* ordered Cd0.625Hg0.375S (P3m1), -1% biaxial strain in the (0001) plane: r2SCAN E(ε) − E(0) 1.468 meV/atom, mean in-plane normal stress in the tension-positive convention -0.923 GPa
* LiHfNO (P-6m2): rMS-RPBEl hole eff. mass (directional harmonic avg.) 1.255 m₀
* gamma-Ni2SiO4, +1.6% biaxial strain in the (110) plane, other dimensions held: r2SCAN+rVV10 calculated band gap 2.33 eV
* zinc-blende HgSe (F-43m), -0.5% uniaxial strain along [111]: r2SCAN E(ε) − E(0) 0.119 meV/atom, uniaxial stress σ (positive in tension) -0.266 GPa